TiTcO4 [I41md], transition: Néel by r2SCAN+U fit to orders, Monte Carlo => Néel temperature by the fit to orders 117 K
rubidium iron molybdate (RbFeMo2O8) [P-3m1] by r2SCAN+U (remark: the magnetic order is undecided) => net magnetic moment 0.00 μB per atom
BaCu3O4 [Cmmm] by r²SCAN => formation energy -1.31 eV per atom
Ce3Ga [Pm-3m] by r²SCAN => largest atomic moment 1.12 μB, magnetisation 0.45 T, size of the spin polarisation at Fermi level 57 %, lead of parallel spins over the best other order 37 meV per magnetic atom
silver bismuth tetraiodide (AgBiI4) [P2/m] by HSE06 => net magnetic moment 0.00 μB per atom
MnCrO3 [P-1] by r2SCAN+rVV10 => net magnetic moment 0.00 μB per atom
MoSi [P4/nmm] by r²SCAN => volume 14.0 Å³ per atom
CoIr2Pd2 [P-3m1] by r²SCAN => volume 13.9 Å³ per atom
NaNiMnO4 [P-1], double counting: following, kelvin: 600 by PBEsol+DMFT at 600 K => magnetic ions' share of the states at the poorer edge of that gap 0.0 %
CaFeF6 [C2/c] by r2SCAN+U (remark: the magnetic order is undecided) => net magnetic moment 0.00 μB per atom
Ag(VO)2(PO4)2 [P2_1/c] by r2SCAN+U => calculated band gap 0.50 eV
TlLu2CuS4 [Cmcm] by r2SCAN+rVV10 => volume 21.6 Å³ per atom
NaClF2 [R-3m] by r²SCAN => net magnetic moment 0.00 μB per atom
Ge3N4 [Cmmm] by r²SCAN => formation energy 0.07 eV per atom [observed: Ge3N4 (phase not stated): formation enthalpy = -15.1 kcal/mol (298 K)]
FeNiSb2 [Pnnm] by r²SCAN => formation energy -0.06 eV per atom
Th3Sn2Te2 [I213] by PBE => net magnetic moment 0.00 μB per atom